Calculated properties

indium gallium zinc oxide (InGaZnO4) (P2/m), vacancy–Ga defect pair (VIn–GaZn), Ga and Zn ordered in rows, charge -1, spin 1/2, on the In site with 6 O at a mean 2.19 Å, about Cs symmetry, nucleus: Ga with 4 O at 1.81 to 1.90 Å, part of the defect, 5.72 Å from the atom with the most spin | DD-PBE0 on HSE06 geometries (remark: the isotropic part lacks core polarization) | ⁶⁹Ga isotropic hyperfine coupling: -0.05 MHz | Ga-69 dipolar hyperfine constant A_dip (A∥ = A_iso + 2A_dip): 0.09 MHz
wurtzite gallium mononitride (P63mc), Sb atom occupying a Ga lattice site (SbGa), charge +1, spin 1/2, about C3v symmetry, nucleus: Ga with 4 N at 1.92 to 1.97 Å, 3.88 Å from the atom with the most spin, mean of 6 alike | PBEsol on HSE06 geometries (remark: the isotropic part lacks core polarization) | ⁶⁹Ga isotropic hyperfine coupling: 1.24 MHz | Ga-69 dipolar hyperfine constant A_dip (A∥ = A_iso + 2A_dip): 0.47 MHz
β-gallium sesquioxide, interstitial N (N_i), charge +1, spin 1, about Cs symmetry, nucleus: Ga with 4 O at 1.83 to 1.86 Å, 3.08 Å from the atom with the most spin | HSE06 (remark: the isotropic part lacks core polarization) | ⁶⁹Ga isotropic hyperfine coupling: -4.51 MHz | Ga-69 dipolar hyperfine constant A_dip (A∥ = A_iso + 2A_dip): 0.34 MHz
α-aluminum(III) oxide (R-3c), Ga atom occupying an Al lattice site (GaAl), charge +1, spin 1/2, about C1 symmetry, nucleus: Ga with 5 O at 1.83 to 2.04 Å, part of the defect, 2.4 Å from the atom with the most spin | PBEsol on HSE06 geometries (remark: the isotropic part lacks core polarization) | ⁶⁹Ga isotropic hyperfine coupling: -27.7 MHz | Ga-69 dipolar hyperfine constant A_dip (A∥ = A_iso + 2A_dip): 1.57 MHz
zinc-blende GaP (F-43m), vacancy of Ga next to a vacancy of P, charge -1, spin 1/2, about Cs symmetry, nucleus: Ga with 3 P at 2.33 to 2.34 Å, with the most spin, mean of 2 alike | HSE06 (remark: this charge is never the stable one; the isotropic part lacks core polarization) | ⁶⁹Ga isotropic hyperfine coupling: 249 MHz | Ga-69 dipolar hyperfine constant A_dip (A∥ = A_iso + 2A_dip): 44.5 MHz
zinc-blende gallium monoarsenide, F atom occupying an As lattice site (FAs), charge +1, spin 1/2, about Cs symmetry, nucleus: Ga with 3 As at 2.45 to 2.48 Å, with the most spin | DD-PBE0 on HSE06 geometries (remark: this charge is never the stable one; the isotropic part lacks core polarization) | ⁶⁹Ga isotropic hyperfine coupling: 1277 MHz | Ga-69 dipolar hyperfine constant A_dip (A∥ = A_iso + 2A_dip): 71.7 MHz